First-principles data

1. Ge, O substitutional, lowest-energy configuration for each charge state: HSE06 P_min (q = -1, E_F at VBM), lowest principal value of the elastic dipole tensor P_ij (P > 0 for expansion) -12.9 eV, middle of the three eigenvalues of the elastic dipole P, charge state q = -1, Fermi level pinned at the VBM, P > 0 for expansion -5.3 eV, P_max(q = -1, E_F = E_VBM), largest eigenvalue of the elastic dipole tensor (positive = expansion) 3.0 eV
2. alpha-Al2O3 (space group R-3c), Cu on Al's site, in its lowest form at each charge: DD-r2SCAN (remark: not checked against measurements) P_min (q = -2, E_F at VBM), lowest principal value of the elastic dipole tensor P_ij (P > 0 for expansion) 2.7 eV, middle of the three eigenvalues of the elastic dipole P, charge state q = -2, Fermi level pinned at the VBM, P > 0 for expansion 23.2 eV, P_max(q = -2, E_F = E_VBM), largest eigenvalue of the elastic dipole tensor (positive = expansion) 23.2 eV
3. β-Si3N4 (space group P63/m), Sb on N's site, in its lowest form at each charge: r²SCAN (remark: not checked against measurements) lowest principal value of the force dipole tensor at defect charge q = 0 (positive when it dilates the crystal) 8.2 eV, middle principal value of the elastic dipole tensor P_ij at q = 0 (positive = expands the crystal) 26.4 eV, maximum eigenvalue of the elastic dipole tensor P_ij for q = 0 (positive = expansive) 41.1 eV
4. β-Ga₂O₃ (space group C2/m, monoclinic), Li-Cl pair (Li_Ga–Cl_O), lowest-energy configuration for each charge state: HSE06 (remark: the supercell may bias an open shell's anisotropy; not checked against measurements) P_min (q = +1, E_F at VBM), lowest principal value of the elastic dipole tensor P_ij (P > 0 for expansion) 8.0 eV, middle of the three eigenvalues of the elastic dipole P, charge state q = +1, Fermi level pinned at the VBM, P > 0 for expansion 12.7 eV, P_max(q = +1, E_F = E_VBM), largest eigenvalue of the elastic dipole tensor (positive = expansion) 14.7 eV
5. diamond cubic Si (space group Fd-3m), Cu on Si's site, in its lowest form at each charge: r²SCAN (remark: the spin is unsure) P_min (q = -1, E_F at VBM), lowest principal value of the elastic dipole tensor P_ij (P > 0 for expansion) -11.1 eV, middle of the three eigenvalues of the elastic dipole P, charge state q = -1, Fermi level pinned at the VBM, P > 0 for expansion 1.5 eV, P_max(q = -1, E_F = E_VBM), largest eigenvalue of the elastic dipole tensor (positive = expansion) 1.5 eV
6. HfZrO4 (space group Pc), Ge on Hf's site, an ordered alloy, in its lowest form at each charge: HSE06 (remark: the supercell may bias an open shell's anisotropy; not checked against measurements) P_min (q = +1, E_F at VBM), lowest principal value of the elastic dipole tensor P_ij (P > 0 for expansion) -5.4 eV, middle of the three eigenvalues of the elastic dipole P, charge state q = +1, Fermi level pinned at the VBM, P > 0 for expansion -0.3 eV, P_max(q = +1, E_F = E_VBM), largest eigenvalue of the elastic dipole tensor (positive = expansion) 5.9 eV
7. 4H-SiC, H-C pair (Hᵢ–Cᵢ), lowest-energy configuration for each charge state: DD-r2SCAN (remark: not checked against measurements) lowest principal value of the force dipole tensor at defect charge q = 0 (positive when it dilates the crystal) 13.1 eV, middle principal value of the elastic dipole tensor P_ij at q = 0 (positive = expands the crystal) 14.8 eV, maximum eigenvalue of the elastic dipole tensor P_ij for q = 0 (positive = expansive) 36.1 eV
8. AlN, H-Ti pair (Hᵢ–Ti_Al), lowest-energy configuration for each charge state: HSE06 (remark: the pair may not be bound; not checked against measurements) P_min (q = +2, E_F at VBM), lowest principal value of the elastic dipole tensor P_ij (P > 0 for expansion) -0.8 eV, middle of the three eigenvalues of the elastic dipole P, charge state q = +2, Fermi level pinned at the VBM, P > 0 for expansion 3.8 eV, P_max(q = +2, E_F = E_VBM), largest eigenvalue of the elastic dipole tensor (positive = expansion) 17.9 eV
9. o-HfO₂ (space group Pca2₁, orthorhombic), N-Al pair (N_O–Al_Hf), lowest-energy configuration for each charge state: r²SCAN (remark: the supercell may bias an open shell's anisotropy; not checked against measurements) P_min (q = +1, E_F at VBM), lowest principal value of the elastic dipole tensor P_ij (P > 0 for expansion) 0.3 eV, middle of the three eigenvalues of the elastic dipole P, charge state q = +1, Fermi level pinned at the VBM, P > 0 for expansion 1.8 eV, P_max(q = +1, E_F = E_VBM), largest eigenvalue of the elastic dipole tensor (positive = expansion) 4.2 eV
10. bixbyite In₂O₃ (space group Ia3̄, cubic), Be at an interstitial site, at the global minimum of its migration energy profile: PBEsol (remark: a rival form or path lies close; not checked against measurements) P_min (q = +2, E_F at VBM), lowest principal value of the elastic dipole tensor P_ij (P > 0 for expansion) 10.3 eV, middle of the three eigenvalues of the elastic dipole P, charge state q = +2, Fermi level pinned at the VBM, P > 0 for expansion 10.8 eV, P_max(q = +2, E_F = E_VBM), largest eigenvalue of the elastic dipole tensor (positive = expansion) 14.4 eV
11. Mo, vacancy-Ag pair (Vac_Mo–Ag_Mo), at the global minimum of its migration energy profile: PBEsol (remark: this method missed its lab check) lowest eigenvalue of the elastic dipole tensor (positive for lattice expansion) -11.9 eV, second-largest principal component of the elastic dipole tensor (positive if the defect expands the lattice) -7.7 eV, largest principal value of the elastic dipole tensor (positive for lattice expansion) -7.7 eV
12. GaN, Li at the Ga position, lowest-energy configuration for each charge state: r²SCAN (remark: not checked against measurements) P_min (q = -1, E_F at VBM), lowest principal value of the elastic dipole tensor P_ij (P > 0 for expansion) 0.9 eV, middle of the three eigenvalues of the elastic dipole P, charge state q = -1, Fermi level pinned at the VBM, P > 0 for expansion 2.7 eV, P_max(q = -1, E_F = E_VBM), largest eigenvalue of the elastic dipole tensor (positive = expansion) 2.7 eV